DFT results

gaseous chlorine (Cl2), Cl atom (bonded to Cl; one of 2 alike), molecule in isolation
functional: r2SCAN on r2SCAN+rVV10 geometries
Bader charge of Cl (ground state): 0.00 e
Bader charge of Cl (with the core hole, counting its charge): 0.52 e

H/Cu(110) with 16.7 H atoms nm⁻² adsorbed on the originally clean surface, simulation cell with a 0.72 nm² cross-section parallel to the surface
functional: r2SCAN+rVV10
remark: a rebuilt layer, which a real surface needn't reach
mean Bader charge (added H bonded to 3 Cu): -0.30 e
mean H-Cu bond length (added H bonded to 3 Cu): 1.718 Å

In$_2$O$_3$ (amorphous), O atom (bonded to 4 In; 3.48 Å from the defect) at interstitial H (charge -1; as H on metal; nearest metals In at 1.9 Å, In at 1.9 Å, In at 2.7 Å, In at 2.7 Å and In at 3.4 Å)
functional: LAK on r2SCAN geometries
remark: such values missed their lab check; a learned potential made the glass; usually not the lowest form at this charge; includes a lasting rearrangement of the glass
quadrupole coupling C_Q of ¹⁷O: -2.57 MHz

anatase TiO2 (I41/amd), Fe on Ti's site
functional: r2SCAN
local moment on the Fe atom (charge -1, in its PAW sphere): 4.08 μB
local moment on the Fe atom (charge -2, in its PAW sphere): 3.83 μB

alpha-Al2O3 (R-3c), interstitial As
functional: HSE06
remark: a lower state may be missing; the guest may have taken a host atom's site; the host's gap may be too narrow; this method missed its lab check
transition level above valence band (-1/-3): 5.92 eV
transition level below conduction band (-1/-3): 2.19 eV

monoclinic hafnium oxide, H–H defect pair (H$_{i}$–H$_{i}$), total magnetic moment 1 μB for q = -1 and 0 μB for q = -2, metastable configuration at q = -1
functional: DD-r2SCAN
remark: one charge is never the lowest (negative U); it has rearranged away from the named sites; the pair isn't bound at some charges; the carrier changes its orbital on the way; the host also self-traps holes; from an extrapolated curve; such barriers missed their lab check, and real ones can be far lower
classical capture barrier from the configuration-coordinate curves (hole capture at charge -2): 0.47 eV

amorphous SiO$_2$ film surface with an areal OH density of 4.1/nm², reaction O-H* + HfCp2Cl2 → O-Hf(C5H5)2Cl* + HCl (HfCp2Cl2 = dichlorobis(cyclopentadienyl)hafnium) at a full inhibitor layer of acetic acid (bound by AcOH + OH* → C2H3O2* + H2O; 3.4 per nm²), less one molecule per cell,, surface cell area 1.45 nm², p = 10 Pa
functional: transition-state theory on rev-vdW-DF2//r2SCAN+rVV10
remark: not checked against measurements; an unconfirmed saddle; one patch of a glass that a learned potential made; the separated products may be too high; the slab has a lower form; with estimated vibrations
log10 of the net rate per site in s⁻¹, ignoring competing reactions (150 °C): -3.9
log10 of the net rate per site in s⁻¹, ignoring competing reactions (250 °C): -3.6
log10 of the net rate per site in s⁻¹, ignoring competing reactions (350 °C): -3.4

surface decomposition of SiCl$_2$I* to SiCl$_2$* + I* on the Si termination of NiSi$_2$(111)
functional: r2SCAN+rVV10//rev-vdW-DF2
remark: the same calculation in rev-vdW-DF2 missed its lab check
activation barrier from the adsorbed reactant: 0.83 eV

Si on the Al site at the 180° domain boundary on the (21$\bar{3}$0) plane in wurtzite AlN, IDB* kinked at intervals of 2½ cells, wall step carried by those kinks, -2% equibiaxial strain normal to P, charge +1, areal defect density on the wall of 1 per 81 Å²
functional: LDA on r2SCAN+rVV10 geometries
remark: not checked against measurements
barrier for the same area of wall without the defect: 1.209 eV

gas-phase reaction Ir(iPr-amd)3 → Ir(iPr-amd)2 + iPr-amd, iPr-amd: N,N'-diisopropylacetamidinato
functional: a collision-limit estimate on ωB97M-V//PBE0-D3(BJ)
remark: not checked against measurements
log10 of an upper bound on the high-pressure rate constant in s⁻¹ (200 °C): -11.7
log10 of an upper bound on the high-pressure rate constant in s⁻¹ (300 °C): -5.6
log10 of an upper bound on the high-pressure rate constant in s⁻¹ (400 °C): -1.3

P-doped amorphous SiO2 (PSG) with eight Si atoms for every P atom (simulation cell Si$_{32}$P$_4$O$_{74}$), reaction Si-O + H2 → Si-H + H-O of one molecule with one Si-O bond, one site chosen for a low-lying TS, d(Si–O) = 1.63 Å, ∠Si–O–Si = 127°, 4 O on the attacked Si, 2 Si on the leaving O
functional: PBE0-D3(BJ) on r2SCAN+rVV10 geometries
remark: the glass is a bond-switching model
calculated gap of the cell at Γ (before the molecule comes): 7.93 eV
calculated gap of the cell at Γ (with the molecule beside it, before it reacts): 7.97 eV
calculated gap of the cell at Γ (at the transition state): 7.74 eV
calculated gap of the cell at Γ (in the product): 7.79 eV

the reaction AlBrI* → AlI* + Br* on Al/Sc-terminated Al3Sc(111)
functional: rev-vdW-DF2
Al-Br distance in the transition state (breaking bond): 3.19 Å
magnitude of the transition state's imaginary frequency (rigid slab): 61 cm-1
net Bader charge on the adsorbate in the transition state: -0.75 e
zero-point correction to the forward barrier: -0.01 eV

Ga dangling bond (backed by three N) with added OH near the interface of SiO2 on the polar faces of GaN, SiO$_2$/GaN interface 1, gallium-polar (0001) orientation of the GaN, 0.7 Å into the GaN
functional: HSE06
remark: one site in one model; a metastable level; a lower structure may be missing; the defect moves or rebonds away from this site; this method missed its lab check
transition level above valence band of GaN (+2/+1): 2.58 eV

gaseous HfCl2(OtBu)⁺, cation of: (tert-butoxo)dichlorohafnium
functional: ωB97M-V//ωB97X-D3(BJ)
ground-state spin multiplicity: 1

BuNH2 adsorbed on bare Co(0001), molecular adsorption, coverage 1.19 nm⁻²
functional: r2SCAN+rVV10
shortest bond from adsorbate N to surface Co: 2.10 Å
largest change in C-N bond length on adsorption: 0.023 Å
largest change in C-C bond length on adsorption: -0.012 Å

Ga$_2$O$_3$ (amorphous), O atom (neighbours Ga at 1.94 Å (which has 5 O), Ga at 2.01 Å (5 O), Ga at 2.04 Å (6 O), Ga at 2.04 Å (5 O)), undefected host, quenched structure no. 4
functional: LAK ΔSCF on r2SCAN geometries
remark: not checked against measurements; a learned potential made the glass
core-level O 1s binding-energy shift (relative to its element's mean in the defect-free film): -0.20 eV

dissociative electron ionisation of an isolated OsOF$_2$ molecule into OsOF⁺, atomic fluorine and 2 outgoing electrons
functional: ωB97M-V//ωB97X-D3(BJ)
remark: not checked against measurements; a ground state's spin is unsure; spin-contaminated
thermochemical threshold energy at 0 K: 14.33 eV

gas-phase reaction YCp3(CO) → YCp3 + CO
functional: a collision-limit estimate on PBE0-D3(BJ)
remark: not checked against measurements; at the collision or kT/h limit
log10 of an upper bound on the high-pressure rate constant in s⁻¹ (400 °C): 13.1

HF adsorbate on Al$_3$Ti(110), Al-terminated
functional: r2SCAN+rVV10//rev-vdW-DF2
remark: the same calculation in rev-vdW-DF2 missed its lab check on binding energies
harmonic free energy of adsorption at 10 Pa (200 °C): 0.61 eV
harmonic free energy of adsorption at 10 Pa (300 °C): 0.79 eV
harmonic free energy of adsorption at 10 Pa (400 °C): 0.96 eV

gaseous H9Si5 (SMILES [SiH]1[SiH2][SiH2][SiH2][SiH2]1)
functional: ωB97M-V//ωB97X-D3(BJ)
remark: not checked against measurements
adiabatic ionization energy: 6.61 eV

Si$_2$(ads) → 2 Si(ads) on mixed-terminated (Al/Ir) IrAl(110)
functional: harmonic transition-state theory on r2SCAN+rVV10//rev-vdW-DF2
remark: the same calculation in rev-vdW-DF2 missed its lab check on barriers; the saddle is mainly another motion than the bond's breaking
log10 of the forward rate constant in s⁻¹ (200 °C): 11.2
log10 of the forward rate constant in s⁻¹ (300 °C): 11.5
log10 of the forward rate constant in s⁻¹ (400 °C): 11.6
log10 of the backward rate constant in s⁻¹ (300 °C, per site at unit coverages): 4.5

gas-phase reaction Hf(MeCp)2(CH3)2 + Si(NH2)4 → Hf(NHSi(NH2)3)(MeCp)2(CH3) + CH4, second reactant: a molecular model of an amino group; surface modeled: silicon nitride
functional: transition-state theory with Eckart tunneling on ωB97M-V//ωB97X-D3(BJ)
remark: not checked against measurements
log10 of the rate constant in cm³ molecule⁻¹ s⁻¹ (100 °C, high-pressure limit): -25.5
log10 of the rate constant in cm³ molecule⁻¹ s⁻¹ (200 °C, high-pressure limit): -23.8
log10 of the rate constant in cm³ molecule⁻¹ s⁻¹ (300 °C, high-pressure limit): -22.6
log10 of the rate constant in cm³ molecule⁻¹ s⁻¹ (400 °C, high-pressure limit): -21.8

a single Mo adatom on Ir(111) under 3% of biaxial tension
functional: PBEsol
remark: the same calculation in r2SCAN+rVV10 missed its lab check on metal adatoms
adsorption energy from the free atom (negative if bound): -6.380 eV

amorphous indium gallium oxide with an atomic In:Ga ratio of 1:1, In atom (bonded to 5 O; to 6 O without the defect; 2.52 Å from the defect) at an O vacancy (charge +2; the missing O was bonded to 2 In and 1 Ga; nearest metals Ga at 2.5 Å, In at 2.5 Å, In at 2.6 Å, Ga at 2.7 Å and In at 3.4 Å)
functional: LAK on r2SCAN geometries
remark: such values missed their lab check, which had only other elements; a learned potential made the glass
quadrupole coupling C_Q of ¹¹⁵In: 231 MHz